Calculated properties

With r2SCAN, we obtain for ordered Si0.5Ge0.5 (P-3m1) a lattice constant a of 3.907 Å, a lattice constant c of 6.460 Å, a density of 3.917 g/cm³ and a mean distance to the nearest neighbour of 2.396 Å.
With PBEsol, we obtain for ScInN2 (R-3m) a lattice constant a of 3.237 Å, a lattice constant c of 31.41 Å, a density of 6.564 g/cm³ and a mean distance to the nearest neighbour of 2.268 Å.